DFT results

When monoclinic ordered RbCuMnTe1.5S0.5 [C2] is calculated with LDA (remark: not the ground state; doubtful: it includes the strain energy of another functional's geometry), the ΔH_mix relative to RbCuMnTe2 (I-4m2) and RbCuMnS2 (I-4m2) is 17.85 meV atom⁻¹.